Formula; Space group; Theory; Calculated band gap E_g [eV]
CmBO3; R-3c, no. 167; r2SCAN; 4.08